Simulation summary

LDA run on YCoIr4 [Cmmm] (remark: doubtful: it includes the strain energy of another functional's geometry) finished: excess enthalpy over a mechanical mixture of P6/mmm YCo₅ and P6/mmm YIr₅ = -54.18 meV/atom